DFT results

one added water molecule (whole or as two hydroxyls) in amorphous In-Zn oxide (In:Zn = 2:1), at a site beside a void where it rests at charge 0 as two hydroxyls, with O bonded to Zn at 2.05 Å, In at 2.16 Å, In at 2.22 Å, and O bonded to Zn at 1.93 Å, In at 2.12 Å by HSE06 (remark: a learned potential made the glass; not checked against measurements, and a related check on crystals missed; one site in one model) => energy of two hydroxyls relative to the intact molecule -0.22 eV
rearranged OH-bearing amorphous SiO2 surface at an adsorbed HF coverage of 1.4 nm⁻², simulation cell with a 1.45 nm² cross-section parallel to the surface by r²SCAN+rVV10 (remark: a rebuilt layer, which a real surface needn't reach; one patch of a glass that a learned potential made) => average Bader charge on added H atoms coordinated to 1 O 0.62 e, average H–O bond length of added H bonded to 1 O 0.963 angstrom
the reaction RhO(hfac)* → Rh(hfac)* + O* on Rh(111), hfac: hexafluoroacetylacetonate by rev-vdW-DF2 (remark: this method puts whole depositions too far uphill) => ΔE_r (each adsorbed species calculated separately) 0.21 eV
gas-phase reaction GeMe2(OH)2 → GeMe(OH)2 + Me by ωB97M(2)//PBE0-D3(BJ) => bond dissociation enthalpy at 298 K 343.1 kJ/mol
isolated neutral As–Zr atom pair, lowest electronic state found, classical scattering, repulsive part of the potential, vs. center-of-mass energy by scalar-relativistic LDA (remark: not checked against measurements) => momentum transfer cross-section σ_mt at a collision energy of 100 eV 4.45 Å², momentum transfer cross-section σ_mt at a collision energy of 300 eV 2.75 Å², momentum transfer cross-section σ_mt at a collision energy of 1000 eV 1.47 Å², momentum transfer cross-section σ_mt at a collision energy of 3000 eV 0.787 Å²
beta-Ga2O3 [C2/m, monoclinic], Fe_Ga defect, charge-neutral, spin S = 5/2, on the Ga(oct) sublattice by GGA-PBEsol => Fe self-force constant along the softest principal axis 11.5 eV/Å², intermediate principal on-site spring constant k_mid of iron 15.7 eV/Å², on-site force constant of Fe along the stiffest direction 17.5 eV/Å²
zinc blende BAs, C_B defect, charge state q = 0, spin S = 1/2, defect density 1×10²⁰ cm⁻³, relaxation time approximation at 300 K by PBEsol (partly with r²SCAN force constants) + T-matrix and Boltzmann transport (remark: the same calculation in r2SCAN missed its lab check; leaves out scattering by the defect's spin or reorientation; rough, as its electronic state depends on the k-points; sensitive to a small gap between the defect's levels) => ν at 50% cumulative κ_L 4.0 THz, mean free path below which phonons carry 50% of the heat 230 nm
isolated neutral Br–Ru atom pair, unrestricted formalism, lowest electronic state obtained by scalar-relativistic r²SCAN => 2M_S at R = 0.3 Å 1, 2M_S at R = 0.35 Å 1, 2M_S at R = 0.4 Å 1, 2M_S at R = 0.45 Å 1, 2M_S at R = 0.5 Å 1, 2M_S at R = 0.6 Å 1
single P atom adsorbed on Ni(111) by RPBE (remark: the same calculation in r2SCAN+rVV10 missed its lab check on barriers) => adatom migration barrier for hopping in the most favourable direction 0.157 eV
reaction CH2C(C)CH2* → CH2C(C)CH* + H* on Al-terminated RuAl(100) precovered with 1.9 tmm per nm², 1.07 nm² cell, tmm: trimethylenemethane by harmonic transition-state theory on r²SCAN+rVV10//rev-vdW-DF2 (remark: the same calculation in rev-vdW-DF2 missed its lab check on clean surfaces' barriers) => log₁₀ of the forward rate constant k_f (s⁻¹) at 200 °C -5.2, log₁₀ of the forward rate constant k_f (s⁻¹) at 300 °C -2.0, log₁₀ of the forward rate constant k_f (s⁻¹) at 400 °C 0.3, log10 of the reverse rate constant in s⁻¹ at 300 °C, per site at unit coverages 10.7
2H-AlN, Pd_i defect by DD-RSH-CAM (remark: a lower state may be missing; a charge may not be stable; this method missed its lab check) => most positive thermodynamically stable charge state 4 e, lower limit of the stable charge states -2 e
gas-phase reaction W(vtms)(CO)5 → W(vtms)(CO)4 + CO, vtms: vinyltrimethylsilane by PBE0-D3(BJ) => reactant W-C distance to the leaving group 2.042 angstrom, Σ(Wiberg-Mayer bond orders) to the leaving ligand 0.81, relaxed stretching force constant of the bond being broken 248 N/m, q_Bader(LG), reactant (LG = leaving group) -0.27 e, electronic dissociation energy to frozen fragments 217 kJ/mol
1T-HfSe2 monolayer, free-standing, with one top-side Se point vacancy and one Rh atom by RPBE on r²SCAN+rVV10 geometries (remark: the same calculation in r2SCAN+rVV10 missed its lab check) => E_bind at the most favourable binding site, free-atom reference, positive when bound 4.86 eV, energy change from an adatom on the pristine sheet to the most stable site -1.21 eV
anatase TiO2 with 1 B for Ti and 1 F for O in 8 formula units, lowest arrangement found, stress-free, space group P1, the ideal anatase cell's axes a ≤ b, single domain at 0 K and fixed strain by r²SCAN+rVV10 with PBEsol's Born charges and ε∞ (remark: this method missed its lab check; the cell is polar, so this may be a frozen ferroelectric's response) => isotropic average of the static dielectric tensor 35.9, static dielectric constant along a 47.4, zero-frequency dielectric constant for E ∥ b 35.6, static permittivity parallel to the c axis 24.8
amorphous indium gallium zinc oxide with an atomic ratio of In:Ga:Zn = 10:1:1, O atom (bonded to 3 In and 1 Zn at 2.11 to 2.24 Å), melt-quench model no. 1, without defects by LAK on r²SCAN geometries (remark: such values missed their lab check; a learned potential made the glass) => nuclear quadrupole coupling constant C_Q of ¹⁷O 3.21 MHz
hydroxylated bixbyite Y2O3 (111) surface, bridging OH density 3.1 nm⁻², following replacement of 0.5 OH nm⁻² by Cl, simulation cell with a 1.94 nm² cross-section parallel to the surface by r²SCAN+rVV10 (remark: from a provisional projection) => mean ICOHP in the starting surface of the yttrium–oxygen back bonds that remain intact, surface Y subsequently bonded to 1 added Cl -3.66 eV, bond-averaged ICOHP for intact back bonds from surface Y with 1 added Cl to neighboring O, after modification -3.73 eV
SiBr4 on the Si-terminated (021) facet of TiSi2 in the C49 structure (axis convention a < c < b) by r²SCAN+rVV10//rev-vdW-DF2 (remark: the same calculation in rev-vdW-DF2 missed its lab check) => adsorption energy E_ads (negative = bound) -0.44 eV, formation energy w.r.t. HBr(g) + SiH4(g) + H2(g) -3.58 eV
AlH2(acac)* → AlH2* + acac* on Cu(111), acac: acetylacetonate by RPBE//rev-vdW-DF2 (remark: only an estimate, as no saddle converged; further bonds break past the saddle) => energy barrier for the surface reaction from the adsorbed initial state 2.50 eV, saddle-point energy with respect to the gaseous reactant 2.24 eV
amorphous indium gallium zinc oxide with an atomic ratio of In:Ga:Zn = 4:1:1, O atom (bonded to 3 In and 1 Zn; 2.46 Å from the defect) at an O vacancy holding two H (charge +2; as one H on metal and a hydroxyl; the missing O was bonded to 3 In and 1 Ga; nearest metals In at 2.2 Å, In at 2.2 Å, In at 2.3 Å, Ga at 2.4 Å and In at 3.1 Å) by LAK on r²SCAN geometries (remark: such values missed their lab check; a learned potential made the glass) => nuclear quadrupole coupling constant C_Q of ¹⁷O 3.27 MHz
metathesis reaction TiI4 + BH3 → TiHI3 + BH2I in the gas phase by collision-limit rate theory on ωB97M-V//ωB97X-D3(BJ) (remark: not checked against measurements; no saddle was found, and the real rate may be far lower) => base-10 logarithm of an upper bound on the probability of reaction per collision (100 °C, high-pressure limit) -9.9, base-10 logarithm of an upper bound on the probability of reaction per collision (200 °C, high-pressure limit) -7.4, base-10 logarithm of an upper bound on the probability of reaction per collision (300 °C, high-pressure limit) -5.7, base-10 logarithm of an upper bound on the probability of reaction per collision (400 °C, high-pressure limit) -4.5
gas-phase ion-pair formation e⁻ + Hf(MeCp)Me(OMe) → HfMe(OMe)⁺ + MeCp⁻ + e⁻ by B2GP-PLYP-D3(BJ)//ωB97X-D3(BJ) (remark: not checked against measurements) => 0 K thermochemical threshold energy 9.00 eV
decomposition of surface-bound CH2CHCCH to surface-bound CH2CHCC and hydrogen adatom on Mo(111) by RPBE//rev-vdW-DF2 (remark: not checked against measurements) => ΔE_r (each adsorbed species calculated separately) -0.50 eV
InGaZnO4 (amorphous, low density, 5.53 g/cm³), O atom (bonded to 3 In and 1 Zn; 2.78 Å from the defect) at interstitial H (charge +1; as a hydroxyl; nearest metals In at 2.6 Å, Zn at 2.7 Å, In at 2.8 Å, Ga at 3.0 Å and In at 3.1 Å) by HSE06 on r²SCAN geometries (remark: such values missed their lab check; a learned potential made the glass) => nuclear quadrupole coupling constant C_Q of ¹⁷O 2.03 MHz
amorphous gallium-zinc oxide (1:5 Ga:Zn), H atom (neighbours Ga at 1.60 Å (which has 3 O), Zn at 2.14 Å (4 O), Zn at 2.25 Å (3 O); nearest O at 2.59 and 2.68 Å) at an O vacancy holding one H (charge 0; as H on metal; the missing O was bonded to 1 Ga and 3 Zn; nearest metals Ga at 1.7 Å, Zn at 2.2 Å, Zn at 2.3 Å, Zn at 2.7 Å and Zn at 3.3 Å) by r²SCAN (remark: not checked against measurements; a learned potential made the glass; it may ionize in a larger cell; this form is never the stable one in HSE06) => Fermi contact term of the ¹H hyperfine interaction 10.2 MHz, principal value of A(¹H) with the smallest magnitude 9.3 MHz, principal value of A(¹H) with the second-largest magnitude 9.6 MHz, ¹H hyperfine interaction along the principal axis of strongest coupling 11.8 MHz